{"compound": "non-polar orthorhombic (Pbcn) HfO2 with La on 6.25% of the cation sites and compensating vacancies on 1.56% of the O sites", "system": "clamped to the polar phase's (001) plane at -1% biaxial strain, in its own lowest orientation, one quasi-random Hf30La2O63 cell", "method": "HSE06 on r2SCAN+rVV10 geometries", "remark": "not checked against measurements", "total energy difference with respect to the Pca2_1 ferroelectric film [meV per formula unit]": 5.6}
{"compound": "amorphous mixed oxide of indium, gallium and zinc in the atomic proportions 1:4:1", "system": "O atom (bonded to 2 Ga and 1 Zn; 3.50 Å from the defect) at interstitial H (charge -1; as H on metal; nearest metals Ga at 1.6 Å, Zn at 2.4 Å, Ga at 2.8 Å, Zn at 2.9 Å and Ga at 3.0 Å)", "method": "DFT-r2SCAN", "remark": "such values missed their lab check; a learned potential made the glass; usually not the lowest form at this charge", "nuclear quadrupole coupling constant C_Q of ¹⁷O [MHz]": 5.57, "EFG asymmetry parameter η": 0.33}
{"compound": "thermal ALD of copper on Cu(111) from Cu(hexafluoroacetylacetonate)(1,5-cyclooctadiene) with HCOOH as co-reactant", "system": "doses: 10 Pa for 2 s then 100 Pa for 10 s, with 5 s purges, cod: 1,5-cyclooctadiene, hfac: hexafluoroacetylacetonate", "method": "a mean-field microkinetic model on optB88-vdW//rev-vdW-DF2 (worse than guessing on published processes)", "remark": "this model missed its lab check; the precursor already loosens a ligand as it lands; the model has no sink for the precursor's carbon, so any that stays limits growth; no sign that the precursor is stable; the window has gaps", "T_max of the ALD window (temperature scan from 50 to 400 °C) [°C]": 400}
{"compound": "SiH2 on Si-terminated Mo3Si(110) with 4.4 Cl atoms per nm² preadsorbed", "system": "lateral cell area: 1.35 nm²", "method": "rev-vdW-DF2", "shortest Si_ads–Si_surf distance [Å]": 2.34, "shortest Si–Mo bond length between adsorbate and surface [Å]": 2.47, "shortest H–Mo bond length between adsorbate and surface [Å]": 1.84, "d_max(Si-H) within the adsorbate [Å]": 1.70}